DFT results

B3 AlP was studied in DFT-PBE, where its E_form equals -0.64 eV atom⁻¹. In experiments on it, the formation enthalpy is -164.4 kJ/mol (cubic, 298 K).